Computed values

Compound & Space group & Functional & Computed smallest direct gap [eV] \\
\hline
Be2Hg2ZnS5 & I-4m2 & PBE0 & 2.753 \\